{"formula": "Ni-Zn-Ga compound Ni2ZnGa4", "sg": "R-3m", "xc": "DFT (r2SCAN)", "principal component of the electric field gradient at the nickel site [×10²¹ V/m²]": -1.54, "quadrupole asymmetry parameter for nickel": 0.00, "magnitude of the Ni quadrupole coupling constant [MHz]": 6.02, "frequency of the uppermost Ni NQR line [MHz]": 3.01, "principal component of the electric field gradient at the zinc site [×10²¹ V/m²]": -11.2, "quadrupole asymmetry parameter for zinc": 0.00}
{"formula": "tin sulfide (Sn3S)", "sg": "Pmm2", "xc": "r2SCAN+rVV10", "principal component of the electric field gradient at the sulfur site [×10²¹ V/m²]": 3.33, "quadrupole asymmetry parameter for sulfur": 0.22, "magnitude of the S quadrupole coupling constant [MHz]": 5.59, "frequency of the uppermost S NQR line [MHz]": 2.82}
{"formula": "C7H7Cl2NO2S", "sg": "P-1", "xc": "r2SCAN+rVV10", "principal component of the electric field gradient at the nitrogen site [×10²¹ V/m²]": -9.90, "quadrupole asymmetry parameter for nitrogen": 0.35, "magnitude of the N quadrupole coupling constant [MHz]": 4.89, "frequency of the uppermost N NQR line [MHz]": 4.10, "principal component of the electric field gradient at the sulfur site [×10²¹ V/m²]": 5.16, "quadrupole asymmetry parameter for sulfur": 0.36}
{"formula": "potassium lanthanum titanium oxide (KLaTiO4)", "sg": "P4/nmm", "xc": "DFT (r2SCAN)", "principal component of the electric field gradient at the potassium site [×10²¹ V/m²]": 1.44, "quadrupole asymmetry parameter for potassium": 0.00, "magnitude of the K quadrupole coupling constant [MHz]": 2.10, "frequency of the uppermost K NQR line [MHz]": 1.05, "principal component of the electric field gradient at the lanthanum site [×10²¹ V/m²]": -15.3, "quadrupole asymmetry parameter for lanthanum": 0.00}
{"formula": "La-Cu-In compound La12Cu5In", "sg": "Immm", "xc": "DFT (r2SCAN)", "principal component of the electric field gradient at the indium site [×10²¹ V/m²]": -4.33, "quadrupole asymmetry parameter for indium": 0.09, "magnitude of the In quadrupole coupling constant [MHz]": 80.8, "frequency of the uppermost In NQR line [MHz]": 13.5}
{"formula": "cesium neptunium vanadium selenide (Cs2Np2VSe6)", "sg": "C2/m", "xc": "r2SCAN+rVV10", "principal component of the electric field gradient at the cesium site [×10²¹ V/m²]": -12.8, "quadrupole asymmetry parameter for cesium": 0.08, "magnitude of the Cs quadrupole coupling constant [MHz]": 1.06, "frequency of the uppermost Cs NQR line [MHz]": 0.228, "principal component of the electric field gradient at the vanadium site [×10²¹ V/m²]": -1.90, "quadrupole asymmetry parameter for vanadium": 0.11}
{"formula": "calcium platinum zinc silicide (Ca2Pt3ZnSi4)", "sg": "P-4m2", "xc": "DFT (r2SCAN)", "principal component of the electric field gradient at the calcium site [×10²¹ V/m²]": 1.30, "quadrupole asymmetry parameter for calcium": 0.44, "magnitude of the Ca quadrupole coupling constant [MHz]": 1.29, "frequency of the uppermost Ca NQR line [MHz]": 0.270, "principal component of the electric field gradient at the zinc site [×10²¹ V/m²]": -1.51, "quadrupole asymmetry parameter for zinc": 0.00}
{"formula": "V-Rh-Pd compound V2Rh3Pd", "sg": "Cmmm", "xc": "DFT (r2SCAN)", "principal component of the electric field gradient at the vanadium site [×10²¹ V/m²]": -0.39, "quadrupole asymmetry parameter for vanadium": 0.45, "magnitude of the V quadrupole coupling constant [MHz]": 0.493, "frequency of the uppermost V NQR line [MHz]": 0.103, "principal component of the electric field gradient at the palladium site [×10²¹ V/m²]": 3.10, "quadrupole asymmetry parameter for palladium": 0.86}
{"formula": "barium palladium indium boride (Ba2Pd6InB)", "sg": "R-3m", "xc": "DFT (r2SCAN)", "principal component of the electric field gradient at the barium site [×10²¹ V/m²]": -0.60, "quadrupole asymmetry parameter for barium": 0.00, "magnitude of the Ba quadrupole coupling constant [MHz]": 3.40, "frequency of the uppermost Ba NQR line [MHz]": 1.70, "principal component of the electric field gradient at the palladium site [×10²¹ V/m²]": -6.67, "quadrupole asymmetry parameter for palladium": 0.42}
{"formula": "palladium arsenide (PdAs2)", "sg": "Pnnm", "xc": "DFT (r2SCAN)", "principal component of the electric field gradient at the arsenic site [×10²¹ V/m²]": 6.29, "quadrupole asymmetry parameter for arsenic": 0.29, "magnitude of the As quadrupole coupling constant [MHz]": 47.3, "frequency of the uppermost As NQR line [MHz]": 24.0}
{"formula": "scandium oxide (ScO)", "sg": "P63/m", "xc": "DFT (r2SCAN)", "principal component of the electric field gradient at the scandium site [×10²¹ V/m²]": 3.78, "quadrupole asymmetry parameter for scandium": 0.48, "magnitude of the Sc quadrupole coupling constant [MHz]": 20.1, "frequency of the uppermost Sc NQR line [MHz]": 4.20, "principal component of the electric field gradient at the oxygen site [×10²¹ V/m²]": 1.25, "quadrupole asymmetry parameter for oxygen": 0.28}
{"formula": "Ni-Pd-Cu compound NiPdCu2", "sg": "P4/mmm", "xc": "DFT (r2SCAN)", "principal component of the electric field gradient at the nickel site [×10²¹ V/m²]": -7.22, "quadrupole asymmetry parameter for nickel": 0.00, "magnitude of the Ni quadrupole coupling constant [MHz]": 28.3, "frequency of the uppermost Ni NQR line [MHz]": 14.1, "principal component of the electric field gradient at the palladium site [×10²¹ V/m²]": 0.50, "quadrupole asymmetry parameter for palladium": 0.00}
{"formula": "cobalt rhodium telluride (Co3RhTe8)", "sg": "C2/m", "xc": "r2SCAN+rVV10", "principal component of the electric field gradient at the rhodium site [×10²¹ V/m²]": 0.94, "quadrupole asymmetry parameter for rhodium": 0.44}
{"formula": "CaMnCuGe2", "sg": "I-4m2", "xc": "DFT (r2SCAN)", "principal component of the electric field gradient at the calcium site [×10²¹ V/m²]": -0.13, "quadrupole asymmetry parameter for calcium": 0.00, "magnitude of the Ca quadrupole coupling constant [MHz]": 0.130, "frequency of the uppermost Ca NQR line [MHz]": 0.028, "principal component of the electric field gradient at the manganese site [×10²¹ V/m²]": -0.71, "quadrupole asymmetry parameter for manganese": 0.00}
{"formula": "strontium nickel rhodium oxide (Sr4NiRh3O12)", "sg": "Im-3m", "xc": "r2SCAN+U", "principal component of the electric field gradient at the strontium site [×10²¹ V/m²]": -1.20, "quadrupole asymmetry parameter for strontium": 0.00, "magnitude of the Sr quadrupole coupling constant [MHz]": 8.87, "frequency of the uppermost Sr NQR line [MHz]": 1.48, "principal component of the electric field gradient at the nickel site [×10²¹ V/m²]": 0.00, "principal component of the electric field gradient at the rhodium site [×10²¹ V/m²]": 0.97}
{"formula": "potassium molybdenum phosphide (K6MoP4)", "sg": "P63mc", "xc": "r2SCAN+rVV10", "principal component of the electric field gradient at the molybdenum site [×10²¹ V/m²]": 0.51, "quadrupole asymmetry parameter for molybdenum": 0.00, "magnitude of the Mo quadrupole coupling constant [MHz]": 0.270, "frequency of the uppermost Mo NQR line [MHz]": 0.081}